First-principles data

PBEsol gives Sc$_{3}$FeGa$_{3}$Sn$_{2}$(10$\bar{1}$0) surface [P$\bar{6}$2m] (t$_{film}$ = 6.0 Å) a work function of 4.06 eV. r2SCAN predicts that Sc$_{3}$ZnGa$_{2}$ [P4/mmm] has a density of states within about 0.4 eV of the Fermi energy of 0.519 states/eV per atom. HSE06 predicts that YScAu$_{2}$Ga$_{2}$(11$\bar{2}$0) surface [P$\bar{3}$m1] (t$_{film}$ = 4.4 Å) (remark: doubtful: it includes the strain energy of another functional's geometry) has a surface energy per unit area of 1.39 J/m². r2SCAN gives a neutral Sn-on-Se antisite (site 4 of 4) in Pb5Sn2Se7 [Immm] (28-atom cell, from the pure elements) a ΔE$_{f}$ of 2.90 eV. r2SCAN predicts that In substituting for Al (3-fold site) in Ba$_{3}$Al$_{5}$ [P6$_{3}$/mmc] (1 out of 20) has a density of states within about 0.4 eV of the Fermi energy of 0.427 states/eV per atom. PBEsol predicts that the neutral Mo vacancy (site 1 of 7) in Ti$_{3}$Mo$_{13}$ [Amm2] (supercell size: 32 atoms, chemical potential limit: Ti-rich) has a ΔE$_{f}$ of 3.39 eV. PBEsol gives the (010) surface of Cu2NiO3 [Pmmn] (18.7 Å film) (remark: not the ground state) a work function of 4.83 eV. PBEsol predicts that Al substituting for Cu in CuNi$_{2}$TeO$_{6}$ [R3] (1 out of 4) has a density of states within about 0.4 eV of the Fermi energy of 0.366 states/eV per atom, a DOS spin polarization near E$_{F}$ of -42.33 %, a total magnetic moment per cell of 2.016 Bohr magnetons and a maximum local spin moment of 1.401 Bohr magnetons. HSE06 gives a neutral Ag vacancy in ScAgTe2 [P-421m] (32-atom cell, from the pure elements) (remark: doubtful: it includes the strain energy of another functional's geometry) a ΔE$_{f}$ of 0.86 eV. SCAN predicts that Mg substituting for Si in β-MoSi2 [P6222] (1 in 18) has a computed HOMO-LUMO gap of 0.000 eV. PBEsol gives Ti$_{2}$TaSn(110) surface [P4/mmm] (t$_{film}$ = 9.6 Å) a density of states within about 0.2 eV of the Fermi energy of 1.084 states/eV per atom. r2SCAN gives PdNiZnIn(110) surface [F$\bar{4}$3m] (t$_{film}$ = 10.9 Å) a surface energy per unit area of 1.14 J/m². PBEsol gives the (010) surface of Sr2FeTaO6 [P21/c] (8.4 Å film) (remark: not the ground state) a VBM depth below vacuum of 4.96 eV. r2SCAN predicts that Sc$_{8}$TeS$_{3}$ [I4mm] has a formation energy of -1.19 eV per atom. HSE06 gives AuCu$_{3}$In(001) surface [Imma] (t$_{film}$ = 19.1 Å) a work function of 4.25 eV. HSE06 gives RuSn$_{4}$(110) surface [Ccce] (t$_{film}$ = 10.9 Å) (remark: doubtful: it includes the strain energy of another functional's geometry) a surface energy per unit area of 0.81 J/m².